Calculations on ZnMgSe₂ (R3m, no. 160) with PBE yield an average electron effective mass of 0.13 m_e. Calculations on AlGa₂InO₆ (R3, no. 146) (+1% strain applied along the [11̄00] axis) with r²SCAN yield an average electron effective mass of 0.27 m_e. Calculations on HfZr3S8 (P-43m) with PBEsol yield an average electron effective mass of 0.36 m_e. Calculations on SnCsClIBr (P4/mmm, no. 123) (+1.2% strain applied along the [100] axis) with r²SCAN yield an average electron effective mass of 0.11 m_e. With r²SCAN, we obtain for HfZr3O8 (P2) an average electron effective mass of 1.46 m_e. With LDA, we obtain for ScInAsCl (R3m, no. 160) an average electron effective mass of 1.15 m_e. With PBE+U, we obtain for SnAl₂BaO₆ (R32, no. 155) an average electron effective mass of 0.18 m_e. Calculations on orthorhombic tridymite (SiO₂) (C222₁, no. 20) (+2% uniaxial deformation along [010], cell otherwise fixed) with PBE+D3 yield an average electron effective mass of 0.56 m_e. As measured, SiO2 (amorphous) has an electron mass of 0.5 m_e (film, tunnelling effective mass, thermally grown thin oxide, Fowler-Nordheim tunnelling). With revPBE, we obtain for Sr3HfSnO7 (I4mm) (+2.25% biaxial strain in the (001) plane) an average electron effective mass of 0.48 m_e. Calculations on K4AlTaCl12 (R-3m) (+0.8% biaxial strain in the (10-10) plane) with PBEsol (remark: doubtful) yield an average electron effective mass of 1.62 m_e. With rev-vdW-DF2, we obtain for Li₂SiO₃ (Cmc2₁, no. 36) (-1.2% biaxial strain parallel to (001)) an average electron effective mass of 0.55 m_e. Calculations on BiY₃O₄Se₂ (Amm2, no. 38) (-1% biaxial strain parallel to (010)) with LDA yield an average electron effective mass of 0.93 m_e. With PBE, we obtain for InAl5Sb6 (P31m) an average electron effective mass of 0.15 m_e. With r²SCAN, we obtain for rhombohedral double perovskite TaBiBa₂O₆ an average electron effective mass of 0.49 m_e. Calculations on TiGeO₄ (Pnc2, no. 30) with PBE yield an average electron effective mass of 1.37 m_e. Calculations on Al2PAs (Cm) (+0.8% biaxial strain in the (001) plane) with PBE (remark: doubtful) yield an average electron effective mass of 0.33 m_e.